According to PBEsol (partly with r²SCAN force constants) + T-matrix and Boltzmann transport, Cu on C's site in 4H-SiC (space group P63mc) (4H polytype, quasi-cubic (k) C site, charge +3, Cu relaxed off the site, no free-carrier scattering, 1e20 defects/cm³, averaged over directions) (remark: the same calculation in r2SCAN missed its lab check on dopants that give free carriers; may not be converged in the phonon mesh; from a small supercell, whose images affect the defect strongly) has a lattice thermal conductivity κ$_L$ at room temperature in the mass-only approximation for defect scattering of 209 W m⁻¹ K⁻¹.